* Nb3TaS8 (Immm): DFT-r2SCAN mean distance from Ta to its 6 nearest neighbours 2.445 Å
* Mo4CrTaC4 (P2/m): DFT-r2SCAN mean distance from Ta to its 6 nearest neighbours 2.189 Å, mean distance from Cr to its 6 nearest neighbours 2.144 Å
* MoNb2TaAs4 (P1): DFT-r2SCAN mean distance from Ta to its 6 nearest neighbours 2.612 Å